Calculated properties

According to scalar-relativistic CCSD(T), a single gas-phase pair of neutral As and Hf atoms (head-on impact, CM-frame energies, lowest electronic state obtained) (remark: not checked against measurements; lacks spin-orbit coupling, which matters here) has a closest-approach distance at 1 eV of 1.846 Å, a closest-approach distance at 3 eV of 1.776 Å, a closest-approach distance at 10 eV of 1.622 Å, a closest-approach distance at 30 eV of 1.408 Å and a closest-approach distance at 100 eV of 1.134 Å. According to HSE06, wurtzite GaN co-doped with Sr (4.17% of cation sites) and Sn (4.17% of cation sites) (zero pressure, one Ga44Sr2Sn2N48 SQS, single-domain state) (remark: not checked against measurements) has a C11 of 332 GPa, a C12 of 127 GPa, a C13 of 99 GPa, a C33 of 354 GPa and a C44 of 90 GPa.